First-principles data

BaMo₂O₉Se (P2₁) was studied in DFT-r2SCAN, where its formation energy from the elements equals -2.09 eV/atom.

Within DFT-r2SCAN, Na3InZrSiO4(PO4)2 (Cc) is found to have a formation energy from the elements of -2.65 eV/atom.

Within DFT-HSE06, Li₄P₂O₇ (lithium pyrophosphate) (P1̄) is found to have a formation energy from the elements of -2.47 eV/atom.

Within DFT-r2SCAN, B₂C₆Ca (Amm2) is found to have a formation energy from the elements of -0.20 eV/atom.

Within r2SCAN+rVV10, MnS₄SnSr (Fdd2) is found to have a formation energy from the elements of -1.25 eV/atom.

Within DFT-r2SCAN, Ba₂CaI₆ (P2₁/c) is found to have a formation energy from the elements of -2.01 eV/atom.

Within DFT-r2SCAN, AgCs₅O₂Te (P4/mmm) is found to have a formation energy from the elements of -1.12 eV/atom.

Within DFT-r2SCAN, In₂O₆SnZn (R3) is found to have a formation energy from the elements of -1.77 eV/atom.

orthorhombic BaSi2 (Pnma) was studied in DFT-r2SCAN, where its formation energy from the elements equals -0.45 eV/atom. In experiments on it, the formation enthalpy is -36.6 kcal/mol, or -0.529 eV/atom (298 K).

Ba₃Bi₂N₂Sr₃ (P6₃/mmc) was studied in DFT-HSE06, where its formation energy from the elements equals -0.91 eV/atom.

Ge3SiTe4 (Pm-3m) was studied in r2SCAN+rVV10, where its formation energy from the elements equals 0.05 eV/atom.

Within r2SCAN+rVV10, Ca₃Cl₃P (Pm3̄m) is found to have a formation energy from the elements of -2.37 eV/atom.

CsO₃Pa (Pm3̄m) was studied in DFT-HSE06, where its formation energy from the elements equals -3.16 eV/atom.

Within DFT-r2SCAN, NiPdSi₂ (Pmc2₁) is found to have a formation energy from the elements of -0.48 eV/atom.

K₈Sb₂Se (Immm) was studied in DFT-r2SCAN, where its formation energy from the elements equals -0.74 eV/atom.

Within HSEsol, AsCuGeSe (R3m) is found to have a formation energy from the elements of -0.23 eV/atom.

FeSc₂ (P1̄) was studied in DFT-r2SCAN, where its formation energy from the elements equals 0.03 eV/atom.

CaMn6GaGe5 (P-6m2) was studied in DFT-r2SCAN, where its formation energy from the elements equals -0.24 eV/atom.

Fe₂ScSi₂ (I4/mmm) was studied in DFT-r2SCAN, where its formation energy from the elements equals -0.54 eV/atom.

Fe5GaGe2 (I4/mmm) was studied in DFT-r2SCAN, where its formation energy from the elements equals 0.01 eV/atom.

CrCuO₃SSr₂ (P4/nmm) was studied in HSEsol, where its formation energy from the elements equals -2.27 eV/atom.

Within r2SCAN+rVV10, BaCdS₂ (Pnma) is found to have a formation energy from the elements of -1.63 eV/atom.

O₃ScV (Ibca) was studied in r2SCAN+U, where its formation energy from the elements equals -3.22 eV/atom.

Sr2FeAlO6 (P4/mmm) was studied in r2SCAN+U, where its formation energy from the elements equals -2.60 eV/atom.